r2SCAN shifted to the HSE06 gap run on Na₂Y₂O₇B₂ (space group P2₁/c, No. 14) finished: 589 nm refractive index for polarization 58° off the c-axis = 1.74, index of refraction along b at a wavelength of 589 nm = 1.75, refractive index at 589 nm for light polarized at 30° to a = 1.77
r2SCAN shifted to the HSE06 gap run on La₂CaH₈ (space group Immm, No. 71) finished: index of refraction along a at a wavelength of 589 nm = 2.73, index of refraction along b at a wavelength of 589 nm = 2.56, c-axis refractive index at 589 nm = 2.55
r2SCAN+rVV10 shifted to the HSE06 gap run on AuRb₂HCl₆ (space group I4/mmm, No. 139) finished: RI at 589 nm (polarization ⊥ c) = 2.15, c-axis refractive index at 589 nm = 1.81
r2SCAN shifted to the HSE06 gap run on V₂AgLiO₄F₄ (space group P2/c, No. 13) finished: refractive index at 589 nm for light polarized at 37° to a = 2.20, index of refraction along b at a wavelength of 589 nm = 2.27, 589 nm refractive index for polarization 38° off the c-axis = 2.42